Calculated properties

* (110) zinc-blende beryllium polonide surface (space group F-43m), t_film = 6.2 Å: PBEsol VBM depth below vacuum 4.91 eV
* (100) copper niobate surface (space group P-1), t_film = 10.9 Å: r2SCAN (remark: not the ground state) VBM depth below vacuum 6.26 eV
* CoFCl (space group P21/m), sheet, 1 layer: r2SCAN VBM depth below vacuum 6.59 eV
* Pt2Se3Te (space group Pm), freestanding sheet, 2 ML: r2SCAN+D3(BJ)+SOC (remark: doubtful) VBM depth below vacuum 4.38 eV
* (11-20) As2Li4Sr surface (space group R-3m), t_film = 4.4 Å: LDA VBM depth below vacuum 3.10 eV
* LiYS2 (space group I41/amd), (100) surface, 10.8 Å film: EV93 VBM depth below vacuum 5.09 eV
* (010) NbO6ScSr2 surface (space group P21/c), t_film = 5.7 Å: HSE06 VBM depth below vacuum 5.80 eV
* (110) elpasolite CrF6K2Na surface, t_film = 5.8 Å: r2SCAN VBM depth below vacuum 5.20 eV